First-principles data

crystal	symmetry	theory	remark	result
RbBaAs	No. 194	sX-LDA	-	theoretical direct band gap 0.847 eV
SrMgYWO6	Cm	SCAN	doubtful: it includes the strain energy of another functional's geometry	formation enthalpy -2.9 eV per atom
LiNa₂BiCl₆	No. 146	HLE16	-	mean high-frequency relative permittivity 2.673; directionally averaged long-wavelength refractive index 1.635; birefringence (n_e − n_o) -0.001
Cs2KNa3H4F2	C2	PBEsol	-	mean high-frequency relative permittivity 2.816; directionally averaged long-wavelength refractive index 1.678
Ti₃WN₂	No. 74	HSE12+SOC	-	density of states N(E) averaged over approximately E_F ± 0.4 eV 0.398 states/eV per atom
Hf₂TaInC	No. 123	PET-OMat-S (machine-learned potential)	-	formation enthalpy -0.4 eV per atom
ZrNbAlC	No. 186	HISS	-	theoretical band gap 0.0 eV
LiZn2ScSe4	I-42m	PBEsol	doubtful	hole effective mass m_h* harmonically averaged over directions 1.081 m_e